{"compound": "Li6Si2O7", "space_group": "No. 113", "system": "p-type transport", "method": "HSE06+SOC", "remark": "The holes are so heavy that they may hop rather than move in bands, which the calculation assumes", "Seebeck coefficient at 900 K (doping 1e+18 per cm³) [μV/K]": 883, "Seebeck coefficient at 900 K (doping 1e+19 per cm³) [μV/K]": 684, "Seebeck coefficient at 900 K (doping 1e+20 per cm³) [μV/K]": 486, "Seebeck coefficient at 900 K (doping 1e+21 per cm³) [μV/K]": 288}
{"compound": "LiK2BO3", "space_group": "No. 5", "system": "electron carriers", "method": "HSE06+SOC", "Seebeck coefficient at 900 K (doping 1e+18 per cm³) [μV/K]": -556, "Seebeck coefficient at 900 K (doping 1e+19 per cm³) [μV/K]": -359, "Seebeck coefficient at 900 K (doping 1e+20 per cm³) [μV/K]": -174}